Simulation summary

La-doped wurtzite Al0.75Sc0.25N with La on 16.7% of cation sites, film orientation (0001), +1% biaxial strain, single quasi-random Al28Sc12La8N48 supercell, mono-domain by PBEsol (remark: the same calculation in r2SCAN+rVV10 missed its lab check) -> piezoelectric strain coefficient d33,f of a clamped thin film, normal to the film plane 13.69 pm/V
monoclinic HfO2 (space group P2_1/c), substitutional As impurity at the O site (AsO), O site type: 3 × Hf at mean 2.08 Å, spin polarization 0 μB at q = +7 and 1 μB at q = +6 by HSE06 (remark: it has rearranged away from the named sites; one charge is never the lowest (negative U); an unsure charge correction; the carrier changes its orbital on the way; the host also self-traps holes; such barriers missed their lab check, and real ones can be far lower) -> classical hole capture barrier at charge +6 from the configuration coordinate diagram 0.00 eV, hole capture barrier from Marcus theory (initial charge state +6) 0.00 eV